First-principles data

formula, space group, system, functional, remark, result
hexagonal actinium chloride, #176, "gap: HSE06, wavelength: 589, thickness: 500", r2SCAN with independent particles and HSE06's gap, -, high-frequency dielectric constant ε_∞ in the independent-particle approximation 3.29
rhombohedral CsInSe2O6, #166, -, r2SCAN+rVV10, with a line 89% as strong at 147 cm⁻¹, frequency of the most intense Raman mode in the 120–400 cm⁻¹ range 381 cm^-1